| crystal | space group | case | method | conductivity mass of electrons (n = 10¹⁹ cm⁻³, T = 600 K) [m0] | Nv*K* for 10¹⁹ electrons/cm³ at T = 600 K | (S²σ)_max for electron doping along the highest-PF axis (CRTA, τ = 10 fs, T = 600 K) [μW/(cm K²)] | hole conductivity effective mass at 600 K and a carrier concentration of 10¹⁹ cm⁻³ [m0] | p-type complexity factor Nv*K* at 600 K and p = 10¹⁹ cm⁻³ | peak thermoelectric power factor (PF) for holes along the most favourable axis at 600 K with a constant relaxation time of 10 fs [μW/(cm K²)] |
|---|---|---|---|---|---|---|---|---|---|
| Ag3Cs3Sb2 | #166 | temperature: 600, doping: 19 | DFT (PBEsol) | 0.46 | 2.2 | 51.3 | 1.04 | 3.2 | 31.2 |
| Rb3Au3P2 | R-3m | temperature: 600, doping: 19 | DFT (PBEsol) | 0.46 | 5.1 | 44.7 | 0.96 | 3.1 | 32.9 |
| LiSbTe2 | R-3m | temperature: 600, doping: 19 | r2SCAN meta-GGA | 0.32 | 14.6 | 108.4 | 0.53 | 6.4 | 90.1 |
| BaMg2Sb2 | P-3m1 | temperature: 600, doping: 19 | r2SCAN meta-GGA | 0.39 | 6.0 | 61.8 | 0.48 | 1.8 | 15.9 |